| Crystal | Symmetry | Functional | Remark | Direct absorption edge (α = 1 μm⁻¹) [eV] | Theoretical energy difference ΔE (absorption onset minus band gap) [eV] | Direct absorption edge (α = 10 μm⁻¹) [eV] | Direct-transition absorption coefficient α(589 nm) [per μm] | Maximum theoretical PV efficiency for a 0.5-micrometer-thick absorber (direct absorption only) [%] |
|---|---|---|---|---|---|---|---|---|
| C$_4$H$_4$O$_6$Pb | P2$_1$2$_1$2$_1$ | r2SCAN shifted to the HSE06 gap + spin-orbit coupling | - | 5.08 | 0.11 | 5.44 | 0.00 | 0.0 |
| C$_{15}$H$_{11}$N$_5$O | P$\bar{1}$ | r2SCAN+rVV10 shifted to the HSE06 gap | - | 2.91 | 0.07 | 3.08 | 0.00 | 5.5 |
| GdFeON | Pca2$_1$ | r2SCAN shifted to the HSE06 gap | - | 2.78 | 0.04 | 2.93 | 0.00 | 7.4 |
| SrTc2O8 | R-3 | r2SCAN shifted to the HSE06 gap | - | 4.70 | 0.05 | 4.77 | 0.00 | 0.0 |
| C12H14ClNO2S | P-1 | r2SCAN+rVV10 shifted to the HSE06 gap | - | 4.11 | 0.10 | 4.13 | 0.00 | 0.0 |
| C8H10Br2CdN6O2 | P-1 | r2SCAN+rVV10 shifted to the HSE06 gap | - | 4.60 | 0.07 | 4.61 | 0.00 | 0.0 |
| MgNiSiO4 | Pnma | r2SCAN+U shifted to the HSE06 gap | - | 5.71 | 0.13 | 5.77 | 0.00 | 0.0 |
| LiMnAsO4 | Pnma | r2SCAN+U shifted to the HSE06 gap | - | 4.29 | 0.53 | 5.79 | 0.00 | 0.0 |
| chromic oxide | R$\bar{3}$ | r2SCAN+U shifted to the HSE06 gap | - | 4.42 | 0.48 | 4.76 | 0.00 | 0.0 |
| scheelite-type scandium vanadate | - | r2SCAN shifted to the HSE06 gap | - | 4.02 | 0.04 | 4.43 | 0.00 | 0.0 |
| TlCaHfF$_7$ | Cmcm | r2SCAN shifted to the HSE06 gap | - | 6.85 | 0.15 | 6.97 | 0.00 | 0.0 |
| CsDyMgCl$_6$ | P312 | r2SCAN+rVV10 shifted to the HSE06 gap | 4f levels left out | 6.79 | 0.03 | 6.91 | 0.00 | 0.0 |
| KNpVBr$_6$ | P$\bar{3}$1c | r2SCAN+U+rVV10 shifted to the HSE06 gap | - | 4.33 | 0.58 | 4.97 | 0.00 | 0.1 |
| Rb$_3$Ce$_2$YSe$_6$ | C2/m | r2SCAN+rVV10 shifted to the HSE06 gap | - | 3.23 | 0.29 | 5.11 | 0.00 | 1.5 |
| MnInF$_4$ | P$\bar{1}$ | r2SCAN+U shifted to the HSE06 gap | - | 3.23 | 0.05 | 3.47 | 0.00 | 2.6 |
| ScMo$_2$O$_7$F | P2/c | r2SCAN shifted to the HSE06 gap | - | 4.53 | 0.57 | 4.77 | 0.00 | 0.0 |
| KLiPuO$_3$ | P2$_1$/m | r2SCAN shifted to the HSE06 gap | - | 2.86 | 0.20 | 3.41 | 0.00 | 5.7 |
| K$_2$U$_3$WO$_{12}$ | P$\bar{1}$ | r2SCAN+U shifted to the HSE06 gap | - | 2.88 | 0.02 | 4.50 | 0.00 | 0.9 |
| Rb$_2$SmAcSe$_4$ | P2/m | r2SCAN+rVV10 shifted to the HSE06 gap | 4f levels left out | 3.22 | 0.30 | 3.47 | 0.00 | 2.6 |
| Cs$_2$CaAt$_2$Cl$_2$ | I4/mmm | r2SCAN shifted to the HSE06 gap + spin-orbit coupling | - | 3.91 | 0.11 | 4.45 | 0.00 | 0.1 |
| C$_{10}$H$_{14}$MnO$_{12}$ | C2/c | r2SCAN+U+rVV10 shifted to the HSE06 gap | - | 3.96 | 0.11 | 4.60 | 0.00 | 0.1 |
| Lu$_2$NiMnO$_6$ | P2$_1$/c | r2SCAN+U shifted to the HSE06 gap | - | 3.39 | 0.24 | 3.44 | 0.00 | 1.6 |
| Na$_2$CaI$_2$Br$_2$ | C2/m | r2SCAN shifted to the HSE06 gap + spin-orbit coupling | - | 4.43 | 0.42 | 5.15 | 0.00 | 0.0 |
| manganese metasilicate | C2/c | r2SCAN+U shifted to the HSE06 gap | - | 5.27 | 1.05 | 7.12 | 0.00 | 0.0 |